First-principles data

When a sheet of YCl3 (both in-plane lattice constants changed by +0.75%) is calculated with PBE, the lowest zone-centre optic mode frequency (negative when imaginary) is 51.88 cm-1.
When AlBNP [P3m1] (biaxially strained by +2% in the (0001) plane, cell otherwise fixed) is calculated with PBE, the lowest zone-centre optic mode frequency (negative when imaginary) is 182.9 cm-1.
We ran PET-OMat-S (machine-learned potential) on Cu2LiNaTe2 [P-3m1] and found that its lowest zone-centre optic mode frequency (negative when imaginary) is 32.26 cm-1.
We ran MACE-MPA-0 (machine-learned potential) on TaP [I4_1md] and found that its lowest zone-centre optic mode frequency (negative when imaginary) is 102.2 cm-1.
When AlB2-type TiB2 is calculated with MACE-MPA-0 (machine-learned potential), the lowest zone-centre optic mode frequency (negative when imaginary) is 439.1 cm-1.
We ran PBEsol on GaInNSb [Pmm2] and found that its lowest zone-centre optic mode frequency (negative when imaginary) is 79.37 cm-1.
We ran PET-OMat-S (machine-learned potential) on PdAuZn2Ge2 [R3m] and found that its lowest zone-centre optic mode frequency (negative when imaginary) is 32.69 cm-1.
We ran PET-OMat-S (machine-learned potential) on BeHg2Te3 [Imm2] and found that its lowest zone-centre optic mode frequency (negative when imaginary) is 24.32 cm-1.
When LaF3 [Pnma] (+0.5% uniaxial strain parallel to [100]) is calculated with PET-OMat-S (machine-learned potential), the lowest zone-centre optic mode frequency (negative when imaginary) is 74.84 cm-1.
We ran SevenNet-l3i5 (machine-learned potential) on Au2NaN [P4/mmm] and found that its lowest zone-centre optic mode frequency (negative when imaginary) is 63.98 cm-1.
We ran PBEsol on α-Ga (biaxial ε_∥ = -1.5%, (001) plane) and found that its lowest zone-centre optic mode frequency (negative when imaginary) is 82.77 cm-1.
We ran optB88-vdW on NbP [I4_1md] (+1.5% uniaxial strain parallel to [001]) and found that its lowest zone-centre optic mode frequency (negative when imaginary) is 172.0 cm-1.
When Hg2Pb3Te5 [C2/m] is calculated with MACE-MPA-0 (machine-learned potential), the lowest zone-centre optic mode frequency (negative when imaginary) is -27.65 cm-1.
We ran CHGNet 0.3.0 (machine-learned potential) on CdZnLi2P2 [P-4m2] (+1% uniaxial strain parallel to [100]) and found that its lowest zone-centre optic mode frequency (negative when imaginary) is 62.82 cm-1.
When AlCuO2 [P4mm] is calculated with PBE, the lowest zone-centre optic mode frequency (negative when imaginary) is -322.0 cm-1.
We ran PBE on GaP [R-3m] (-2.4% biaxial strain in the (10-10) plane) and found that its lowest zone-centre optic mode frequency (negative when imaginary) is 66.02 cm-1.
We ran EAM (force field) on CuPtCoTi [Pmmm] (remark: doubtful: it relaxed to a cell whose proportions differ from the given one's by over 8%) and found that its lowest zone-centre optic mode frequency (negative when imaginary) is 136.4 cm-1.
We ran PBEsol on ZnCaO2 [R3m] and found that its lowest zone-centre optic mode frequency (negative when imaginary) is 83.68 cm-1.
When tetragonal HfO2 (at a pressure of 6 GPa) is calculated with LDA, the lowest zone-centre optic mode frequency (negative when imaginary) is 116.1 cm-1.
We ran PBEsol on Sn3PtS8 [R-3m] (+1.6% biaxial strain in the (0001) plane) and found that its lowest zone-centre optic mode frequency (negative when imaginary) is 65.06 cm-1.
We ran SevenNet-0 (machine-learned potential) on WCa2TeO8 [I-4] and found that its lowest zone-centre optic mode frequency (negative when imaginary) is 73.38 cm-1.
We ran Stillinger-Weber (force field) on a sheet of WSSe (both in-plane lattice constants changed by +3%) and found that its lowest zone-centre optic mode frequency (negative when imaginary) is 200.7 cm-1.
When Sn2CoMgH6 [Amm2] is calculated with MACE-MPA-0 (machine-learned potential) (remark: doubtful: it relaxed to a cell whose proportions differ from the given one's by over 8%), the lowest zone-centre optic mode frequency (negative when imaginary) is -359.5 cm-1.
We ran CHGNet 0.3.0 (machine-learned potential) on hexagonal Li3P [P63/mmc] and found that its lowest zone-centre optic mode frequency (negative when imaginary) is 103.4 cm-1.
We ran PBEsol on SnCdS2 [P4/mmm] and found that its lowest zone-centre optic mode frequency (negative when imaginary) is 51.11 cm-1.
When AlGaSe3 [Pmn2_1] is calculated with MACE-MPA-0+D3(BJ) (machine-learned potential), the lowest zone-centre optic mode frequency (negative when imaginary) is -56.36 cm-1.
We ran SevenNet-0 (machine-learned potential) on HgGeO3 [C2/m] (remark: doubtful: it relaxed to a cell whose proportions differ from the given one's by over 8%) and found that its lowest zone-centre optic mode frequency (negative when imaginary) is -80.74 cm-1.
We ran PBE+D4 on CuSe [P4_2/mmc] and found that its lowest zone-centre optic mode frequency (negative when imaginary) is 94.54 cm-1.
When a sheet of MoS2 (on the lattice of MoSe2) is calculated with PBE, the lowest zone-centre optic mode frequency (negative when imaginary) is 260.5 cm-1.
When Ti2PbCaO6 [P4mm] (at a pressure of 7.5 GPa) is calculated with PBE, the lowest zone-centre optic mode frequency (negative when imaginary) is 47.44 cm-1, the mean electronic dielectric constant ε_∞ is 6.697, the polarization-averaged long-wavelength refractive index is 2.588 and the birefringence (n_e − n_o) is -0.128.
When AlSc3N4 [Cmmm] (biaxial ε_∥ = +0.8%, (001) plane) is calculated with PBEsol, the lowest zone-centre optic mode frequency (negative when imaginary) is 166.2 cm-1.
When cubic SrF2 [Fm-3m] (biaxial ε_∥ = +1%, (110) plane) is calculated with PBE+D3(BJ)+SOC, the lowest zone-centre optic mode frequency (negative when imaginary) is 215.9 cm-1.